Calculated properties

Task: estimate the GGA-PBEsol result for Ba2TiSnO6 (barium titanium tin oxide) [#123] (+5.4% shear strain between [001] and [110]).
Answer: electron effective mass 0.40 m_e